an ordered CdTe<sub>0.25</sub>S<sub>0.75</sub>(11-20) slab (R3m, #160) was studied in band alignment in G0W0 (on r²SCAN's bands), where its IP (G0W0) equals 5.90 eV and its EA (G0W0, most stable surface) equals 4.96 eV.
an ordered Cd<sub>0.75</sub>Zn<sub>0.25</sub>S(110) slab (P-43m, #215) was studied in band alignment in G0W0 (on r²SCAN's bands), where its IP (G0W0) equals 7.24 eV and its EA (G0W0, most stable surface) equals 4.64 eV.